Computed values

DFT (r2SCAN) gives tetragonal Nb$_{4}$Co$_{5}$As$_{5}$ [I$\bar{4}$] a band center of the strongest IR absorption of 291 1/cm, an integrated IR intensity (strongest peak) of 3494 km/mol, a total integrated IR intensity of 9104 km/mol and a highest polar longitudinal optical phonon frequency of 345 1/cm.
DFT (r2SCAN) gives monazite-type CaSeO4 [P21/c] a band center of the strongest IR absorption of 868 1/cm, an integrated IR intensity (strongest peak) of 443 km/mol, a total integrated IR intensity of 2749 km/mol and a highest polar longitudinal optical phonon frequency of 953 1/cm.